DFT results

GGA-PBEsol predicts that Ac3HfAs5 [P63/mcm] has a crystallographic density Dx of 9.12 g/cm^3 and a total DOS at the Fermi energy of 0.22 per eV per atom.
r²SCAN gives cubic In2Ir [Fm-3m] a formation energy of -0.28 eV per atom.
GGA-PBE gives U4Re7Si6 [Im-3m] a crystallographic density Dx of 14.35 g/cm^3, a cohesive energy Ec of 6.78 eV per atom and a total DOS at the Fermi energy of 1.05 per eV per atom.
r²SCAN predicts that tetragonal Mn4KAsS3 [I4mm] has a crystallographic density Dx of 3.62 g/cm^3, an energy relative to competing phases of 80 meV/atom and a cohesive energy Ec of 3.77 eV per atom.
r²SCAN predicts that RaWO4 [I41/a] has a formation energy of -2.83 eV per atom.
r2SCAN+rVV10 predicts that hexagonal Bi3Au2TiLa3 [P6_3/mcm] has a net magnetization of 0.00 μ_B/atom.
r²SCAN predicts that cubic MnLiGe [F-43m] has a maximum local moment m_max of 4.05 μ_B, a μ_0M_s of 0.87 T, a magnitude of the spin polarisation of the Fermi-level density of states of 100 % and a min(E_non-FM) − EFM of 185 meV per magnetic atom.
HSE06 with spin-orbit coupling gives tetragonal MgSiPoTe4 [I-4] a calculated band-gap energy of 1.43 eV.
r2SCAN+rVV10 gives tetragonal Al2SrS4 [I-4] a formation energy of -1.64 eV per atom.
r2SCAN+U gives ZnFeO2 [C2/m] an average volume per atom of 10.0 A^3/atom.
r2SCAN+rVV10 gives triclinic RuPdF7 [P-1] an average volume per atom of 12.8 A^3/atom.
rev-vdW-DF2 gives TlLuHgSe3 [P-1] a crystallographic density Dx of 8.14 g/cm^3.
r2SCAN+U predicts that orthorhombic Mn2Cs7F11 [Cmmm] has a calculated band-gap energy of 4.19 eV.
r²SCAN gives SiBN2H [P21] a net magnetization of 0.00 μ_B/atom.
r2SCAN+D4 gives triclinic NS2F10As [P1] a net magnetization of 0.00 μ_B/atom.
HSE gives Rb2KP [P63/mmc] an average volume per atom of 38.6 A^3/atom.
r²SCAN predicts that rhombohedral CrMnBa2O6 [R-3m] has a formation energy of -2.60 eV per atom.
r²SCAN predicts that monoclinic VSbO5 [C2/c] (element: Li) has an average Li binding energy at interstitial sites of 3.00 eV per atom, an average open-circuit voltage (OCV) for Li insertion of 3.00 V, a volume increase of the Li-filled structure relative to the unfilled host of -15.1 %, an incorporated Li content x (atoms/f.u.) of 1 and a ΔE vs. competing phases (Li-filled host) of 49 meV/atom.
r²SCAN gives hexagonal Sn2Hg2Ba [P6_3/mmc] a net magnetization of 0.00 μ_B/atom.
HSE gives orthorhombic InMgKSb2 [Pnma] a calculated minimum direct energy gap of 0.60 eV.
r2SCAN+rVV10 predicts that cubic NbAg3Se4 [P-43m] has a net magnetization of 0.00 μ_B/atom.
HSE gives orthorhombic K2SiN2 [Ibam] a calculated band-gap energy of 3.05 eV.
r²SCAN gives trigonal Rh3SrO6 [P-31m] (remark: the magnetic order is undecided) a maximum local moment m_max of 0.25 μ_B, a μ_0M_s of 0.00 T, a magnitude of the spin polarisation of the Fermi-level density of states of 0.0 % and a min(E_non-FM) − EFM of -1 meV per magnetic atom.
r2SCAN+D4 predicts that orthorhombic IrAsTe [Pmn2_1] has a calculated band-gap energy of 0.29 eV.